Computed values

| crystal | case | functional | remark | VBM depth below vacuum [eV] |
|---|---|---|---|---|
| indium monosulfide | two-dimensional structure | PBE+D3(BJ) | - | 6.55 |
| gallium(II) selenide | two-dimensional structure, -1.5% in-plane uniaxial strain perpendicular to the shortest lattice vector | r²SCAN+D3(BJ)-ATM | - | 6.07 |
| MoS3SeW | two-dimensional structure, +1.6% in-plane uniaxial strain perpendicular to the shortest lattice vector | PBE0@PBE | doubtful | 6.45 |
| Hf4ZrS10 | sheet | WC | - | 6.27 |
| Sn3GeSe4 | sheet | PBE+SOC | doubtful | 4.32 |
| lead(II) chloride | two-dimensional structure, fixed PbBr2 cell | GGA-PBEsol | - | 7.20 |
| Cl6Mg2Zn | two-dimensional structure | PBE+D3(BJ) | - | 7.87 |
| GeO2Ti2 | two-dimensional structure, fixed V2GeO2 cell | optB88-vdW | - | 5.42 |